First-principles data

With r²SCAN+rVV10, we obtain for a free-standing (011) film of 12 cation layers cut from monoclinic (P21/c) ZrO2 (bare) (remark: this method missed its lab check) a change from the bulk in the spacing between cation layers 1 and 2 (counted from the surface, mean of both faces) of -17.1 %, a change from the bulk in the spacing between cation layers 2 and 3 (counted from the surface, mean of both faces) of 5.8 %, a change from the bulk in the spacing between cation layers 3 and 4 (counted from the surface, mean of both faces) of -2.8 %, a change from the bulk in the spacing between cation layers 4 and 5 (counted from the surface, mean of both faces) of 0.9 %, a change from the bulk in the spacing between cation layers 5 and 6 (counted from the surface, mean of both faces) of -0.7 % and a change from the bulk in the spacing between cation layers 6 and 7 (counted from the surface, mean of both faces) of 0.2 %.

With r²SCAN+rVV10, we obtain for an unsupported 5-cation-layer HfO<sub>2</sub> (111) slab cleaved from the monoclinic P21/c phase (each surface carrying 3 added HCl per 49 Å²) (remark: not checked against measurements; sensitive to the arrangement of H) a change from the bulk in the spacing between cation layers 1 and 2 (counted from the face with the higher vacuum level) of 0.6 %, a change from the bulk in the spacing between cation layers 2 and 3 (counted from the face with the higher vacuum level) of 0.3 %, a change from the bulk in the spacing between cation layers 3 and 4 (counted from the face with the higher vacuum level) of 0.0 % and a change from the bulk in the spacing between cation layers 4 and 5 (counted from the face with the higher vacuum level) of 0.0 %.

Calculations on a free-standing (010) slab of polar orthorhombic (Pca21) Hf<sub>0.5</sub>Zr<sub>0.5</sub>O<sub>2</sub> with 6 cation layers (polar axis c, Hf and Zr in alternate planes, with 1 × (3 O replaced by 2 N) on each face per 27 Å² cell) with r²SCAN+rVV10 (remark: not checked against measurements) yield a change from the bulk in the spacing between cation layers 1 and 2 (counted from the face with the higher vacuum level) of -2.0 %, a change from the bulk in the spacing between cation layers 2 and 3 (counted from the face with the higher vacuum level) of -0.6 %, a change from the bulk in the spacing between cation layers 3 and 4 (counted from the face with the higher vacuum level) of -0.5 %, a change from the bulk in the spacing between cation layers 4 and 5 (counted from the face with the higher vacuum level) of -0.2 % and a change from the bulk in the spacing between cation layers 5 and 6 (counted from the face with the higher vacuum level) of -9.8 %.